Calculated properties

CdZn3S3Se in R3m, -0.5% uniaxial strain along [0001] by Stillinger-Weber (force field) → E(ε) − E(0) 0.186 meV/atom, stress along the uniaxial loading direction (positive for tension) -0.549 GPa
TlAgI2 in I4/mcm, (001) plane strained biaxially by +1%, remaining dimensions unchanged by DFT (PBEsol) → E(ε) − E(0) 0.952 meV/atom, direction-averaged in-plane stress σ_ip (positive for tension) 0.480 GPa
Sc4AlN5 in R-3m, +3.6% shear strain between [11-20] and [1-100] by SevenNet-0+D3(BJ) (machine-learned potential) → E(ε) − E(0) 4.635 meV/atom, shearing stress 3.932 GPa
ordered Sc0.75In0.25N in R-3m, -1.5% [1-100] uniaxial strain by CHGNet 0.3.0 (machine-learned potential) → E(ε) − E(0) 1.365 meV/atom, stress along the uniaxial loading direction (positive for tension) -2.439 GPa
PbAuYMg in F-43m, (001) plane strained biaxially by +2%, remaining dimensions unchanged by MS2 → E(ε) − E(0) 7.244 meV/atom, direction-averaged in-plane stress σ_ip (positive for tension) 2.628 GPa
CdZnSSe in P3m1, -0.75% biaxial strain in the (0001) plane by PET-OMat-S (machine-learned potential) → E(ε) − E(0) 0.800 meV/atom, direction-averaged in-plane stress σ_ip (positive for tension) -0.691 GPa
dinickel germanide in P6_3/mmc, ε = +3% along [0001], all other strain components zero by PET-OMAD-S (machine-learned potential) → E(ε) − E(0) 8.256 meV/atom, stress along the uniaxial loading direction (positive for tension) 7.417 GPa
orthorhombic NiGe in Pnma, +2% uniaxial strain along [010] by PET-OMAD-S (machine-learned potential) → E(ε) − E(0) 0.883 meV/atom, stress along the uniaxial loading direction (positive for tension) 1.208 GPa
ordered Ta0.5Nb0.5VO5 in Amm2, (001) plane strained biaxially by +3%, remaining dimensions unchanged by PW91 → E(ε) − E(0) 16.52 meV/atom, direction-averaged in-plane stress σ_ip (positive for tension) 5.267 GPa
MnFe3Ge8 in C222, -1% uniaxial strain along [010] by PET-OMat-S (machine-learned potential) → E(ε) − E(0) 0.956 meV/atom, stress along the uniaxial loading direction (positive for tension) -2.096 GPa
HfSi5N8 in Pm, (001) biaxial strain, ε = +3.6% by PET-MAD-S 1.6+D3(BJ) (machine-learned potential) → E(ε) − E(0) 31.21 meV/atom, direction-averaged in-plane stress σ_ip (positive for tension) 11.84 GPa
ordered Ge0.5Si0.5O2 in C2, (001) biaxial strain, ε = -3.6% by MACE-MPA-0 (machine-learned potential) → E(ε) − E(0) 9.251 meV/atom, direction-averaged in-plane stress σ_ip (positive for tension) -2.645 GPa
nickel, +1.5% [110]/[001] shear strain by MACE-MPA-0 (machine-learned potential) → E(ε) − E(0) 1.043 meV/atom, shearing stress 2.037 GPa
Sr2HfTiO6 in I4/m, +1.6% biaxial strain in the (110) plane by DFT (PBEsol) (remark: doubtful) → E(ε) − E(0) 7.237 meV/atom
HfZrSi2O8 in I-4m2, +1% uniaxial strain along [001] by DFT (PBE) → E(ε) − E(0) 1.102 meV/atom, stress along the uniaxial loading direction (positive for tension) 3.348 GPa
ordered PbS0.5Se0.5 in P4/mmm, +3% [001] uniaxial strain by TPSS → E(ε) − E(0) 9.001 meV/atom, stress along the uniaxial loading direction (positive for tension) 3.210 GPa
Ga2AlN3 in P3m1, +0.8% uniaxial strain along [0001] by DFT (PBEsol) → E(ε) − E(0) 0.791 meV/atom, stress along the uniaxial loading direction (positive for tension) 3.004 GPa
NaBH8O7 in P-1, (001) biaxial strain, ε = +1% by PBE+D3(BJ) → E(ε) − E(0) 0.054 meV/atom, direction-averaged in-plane stress σ_ip (positive for tension) 0.495 GPa
NbZr2HfO8 in Pmm2, (001) biaxial strain, ε = +1.2% by DFT (PBE) → E(ε) − E(0) 5.181 meV/atom, direction-averaged in-plane stress σ_ip (positive for tension) 6.358 GPa
Na2CoGeO4 in Pmn21, -1% biaxial strain in the (100) plane by SevenNet-l3i5 (machine-learned potential) → E(ε) − E(0) 1.108 meV/atom, direction-averaged in-plane stress σ_ip (positive for tension) -1.295 GPa
Co7MgO8 in P3m1, ε = +1.5% along [0001], all other strain components zero by rigid-ion Morse (force field) (remark: not the ground state) → E(ε) − E(0) 1.133 meV/atom, stress along the uniaxial loading direction (positive for tension) 2.035 GPa
Hg3SeTe2 in P3m1, -1.2% [0001] uniaxial strain by Stillinger-Weber (force field) → E(ε) − E(0) 0.715 meV/atom, stress along the uniaxial loading direction (positive for tension) -0.613 GPa
RuRhAl2 in P4/mmm, -1% uniaxial strain along [110] by MACE-MPA-0 (machine-learned potential) → E(ε) − E(0) 1.374 meV/atom, stress along the uniaxial loading direction (positive for tension) -3.248 GPa
8H-carborundum, (10-10) plane strained biaxially by +3%, remaining dimensions unchanged by PET-OMat-S (machine-learned potential) → E(ε) − E(0) 30.07 meV/atom, direction-averaged in-plane stress σ_ip (positive for tension) 14.34 GPa